Computed values

Ba1 H9 Os1 (space group P63/mmc) / r²SCAN / unscreened plasma energy of free electrons: 2.24 eV / least unscreened plasma energy over polarisations: 0.97 eV / lowest plasmon: 2.01 eV / interband onset: 0.73 eV / width of clear window above plasmon: 3.58 eV / sunlight absorbed by an opaque piece: 70 %
As2 La1 O8 Sc1 (space group P-3m1) / r²SCAN / quadrupole coupling size (Sc): 15.3 MHz / highest NQR line (Sc): 3.28 MHz / field gradient Vzz (As): -5.13 ×10²¹ V/m² / field gradient's asymmetry (As): 0.00 / quadrupole coupling size (As): 38.6 MHz / highest NQR line (As): 19.3 MHz
Br3 H1 La2 (space group C2/m) / r2SCAN+rVV10 / energy above hull: 53 meV/atom / cohesive energy: 4.25 eV/atom / density: 5.05 g/cm³
Co1 Cu1 Sc1 (space group Imma) / r²SCAN / elastic constant (C44): 69.7 GPa / elastic constant (C55): 60.5 GPa / elastic constant (C66): 30.4 GPa
Al2 Au2 Mg1 (space group Pmmn) / r²SCAN / states at the Fermi level: 0.27 per eV per atom
Ba1 Ca1 Sn1 Zn1 (space group F-43m) / r²SCAN / volume: 32 Å³ per atom
Ag3 Cl2 F6 Pu1 (space group P-1) / r²SCAN / net moment: 0.0 μB per atom
Ca3 N3 Ru1 (space group Cmcm) / r²SCAN / mean spins with what they induce (Ru): 0.82 μB
F2 Na1 O2 Re1 (space group Cmcm) / r²SCAN / plasma frequency: 3.48 eV / rms Fermi velocity: 5.52 ×10⁵ m/s / resistivity times mean free path: 24.7 ×10⁻¹⁶ Ω m² / lowest plasma frequency: 0.08 eV / highest plasma frequency: 5.26 eV / resistivity times mean free path along best axis: 13.9 ×10⁻¹⁶ Ω m²
Fe3V(PO4)6 (space group R3) / r2SCAN+U / plasma frequency: 0.61 eV / rms Fermi velocity: 0.80 ×10⁵ m/s / resistivity times mean free path: 117 ×10⁻¹⁶ Ω m² / lowest plasma frequency: 0.35 eV / highest plasma frequency: 0.93 eV / resistivity times mean free path along best axis: 54.0 ×10⁻¹⁶ Ω m²
Ca2 In1 Mg3 (space group R-3m) / r²SCAN (remark: metallic, and in good metals electrons carry most of the heat) / bulk over shear modulus: 1.43 / longitudinal sound speed: 5.02 km/s / transverse sound speed: 3.02 km/s / mean sound speed: 3.34 km/s / Debye temperature: 330 K / minimum lattice thermal conductivity: 0.68 W/(m K)
Nb2WSeS5 (space group Cm) / r2SCAN+rVV10 / colour CIELAB (L*): 62 / colour CIELAB (a*): -1 / colour CIELAB (b*): -10 / colour CIELAB (C*): 10
F6 K2 Mg1 Mn1 (space group P4/mmm) / r2SCAN+U / net moment: 0.0 μB per atom
Ge1 Ru4 Sc5 (space group P4/mmm) / r²SCAN / mean Bader charge (Sc): 1.48 e / mean Bader charge (Ru): -1.54 e / mean Bader charge (Ge): -1.24 e
SrLaON (space group R3m) / HSE / theoretical band gap: 2.7 eV
Bi3 Pd8 Te1 (space group Cm) / r²SCAN / field gradient Vzz (Te): -10.7 ×10²¹ V/m² / field gradient's asymmetry (Te): 0.59
C16H12N2 (space group P21/c) / r2SCAN+rVV10 shifted to the HSE06 gap / theoretical onset above band gap: 0.00 eV / onset of direct absorption at 10 per μm: 2.96 eV / direct absorption at 589 nm: 0.00 per μm / efficiency of an ideal solar cell 0.5 μm thick by direct absorption: 5.2 %
La2 Na3 Pa1 Se6 (space group C2/m) / r2SCAN+rVV10 / energy of formation: -1.8 eV per atom
F2 O6 P2 U1 (space group P-3m1) / r2SCAN+rVV10 / energy of formation: -2.9 eV per atom
Mn1 Na3 Rh3 S8 (space group R-3m) / r²SCAN / distance to the next valence band of its spin: 0.00 eV
Ba1 F1 Ge1 In1 (space group P4/nmm) / r2SCAN+rVV10 / interband ε2 (0.5 eV): 1.1 / interband ε2 (0.75 eV): 0.61 / interband ε2 (1 eV): 0.50 / interband ε2 (1.25 eV): 0.23 / interband ε2 (1.5 eV): 0.52 / interband ε2 (2 eV): 15
Li3 O8 Pd1 Tl3 (space group R-3m) / r2SCAN shifted to the HSE06 gap / refractive index at long wavelengths: 2.32 / electronic permittivity: 5.37 / refractive index at 589 nm: 2.46 / birefringence at long wavelengths: 0.189 / birefringence at 589 nm: 0.215 / onset of direct absorption at 1 per μm: 3.14 eV
Au2 Sn3 Sr3 (space group Cmcm) / r²SCAN / states at the Fermi level: 0.40 per eV per atom
Ca1 Sc1 Si2 (space group Amm2) / r²SCAN / states at the Fermi level: 0.56 per eV per atom
Ag1 Ga1 La2 Rh1 (space group P21/m) / r²SCAN / absorption of a small sphere in water (400 to 700 nm): 19 μm²/μm³ / absorption of a small sphere in water (700 to 1350 nm): 5.7 μm²/μm³
Br6 In2 K1 Rb3 (space group C2/m) / r2SCAN+rVV10 / hole mass (along b): 5.1 m_e / hole mass (at 16° from the normal to the ab plane): 6.3 m_e / hole mass (at 16° from a): 15 m_e
C2H9B3Cl2N4 (space group P-1) / r2SCAN+rVV10 / theoretical least direct gap: 4.58 eV
Nb1 Ni2 Sc1 Sn2 (space group Pmn21) / r²SCAN / electron density of states mass: 1.7 m_e / effective density of conduction states at 300 K: 5.5e+19 per cm³ / distance to the next conduction band: 0.00 eV / hole mass: 1.0 m_e / hole density of states mass: 1.3 m_e / effective density of valence states at 300 K: 3.9e+19 per cm³
Ga6 Ge1 Te10 (space group C2) / r2SCAN+rVV10 / theoretical band gap: 1.1 eV
Sb1 Sc5 Se5 (space group C2/m) / r²SCAN / unscreened plasma energy of free electrons: 3.31 eV / least unscreened plasma energy over polarisations: 2.90 eV / lowest plasmon: 17.72 eV / sunlight absorbed by an opaque piece: 66 % / daylight through a 10 nm film: 58 % / width of hyperbolic range: 0.00 eV
Ge1 In1 Pd4 Pt1 (space group P4/mmm) / r²SCAN / volume: 16 Å³ per atom
CsKNbSe2S (space group C2/m) / r2SCAN+rVV10 / field gradient Vzz (S): -2.42 ×10²¹ V/m² / field gradient's asymmetry (S): 0.14 / quadrupole coupling size (S): 4.05 MHz / highest NQR line (S): 2.03 MHz